## Cs2CrF5 (P4/mmm)
r2SCAN results
ρ_calc: 3.95 g/cm³
energy relative to the most stable decomposition products: -14 meV/atom

## ordered Hf0.375Zr0.625N (P-6m2)
r2SCAN, quasi-harmonic to first order results
mean linear thermal expansion coefficient at 300 K from r2SCAN: 6.3 ppm/°C
r2SCAN average linear TEC in the range 300–1000 K: 7.5 ppm/°C
r2SCAN Grüneisen parameter γ at 300 K: 1.82
isochoric temperature derivative of pressure at 300 K from r2SCAN: 4.96 MPa/K

## Ti3SnN2 (P63/mmc)
r2SCAN results
bulk modulus B_0: 182 GPa

## Cu2HgSiTe2Se2 (Fmm2), temperature: 300
HSE06 results
lattice thermal conductivity along the most conductive direction at 300 K from the Boltzmann transport equation with HSE06: 1.09 W/m-K
average lattice thermal conductivity without isotope scattering at 300 K from the Boltzmann transport equation using HSE06: 0.99 W/m-K
four-phonon scattering fraction for heat-carrying phonons at 300 K (BTE, HSE06): 32.0 %
HSE06 BTE mean free path Λ_50 at 50% thermal conductivity accumulation at 300 K: 27.1 nm
a-axis lattice thermal conductivity at 300 K (BTE, HSE06): 1.01 W/m-K
BTE-calculated LTC along the b axis at 300 K using HSE06: 1.09 W/m-K